Simulation summary

Crystal  Symmetry  Method  Average Rh Bader charge [e]  Average Ir Bader charge [e]  Average Pt Bader charge [e]
Rh4IrPt7  P-3m1  r2SCAN meta-GGA  0.15  0.07  -0.10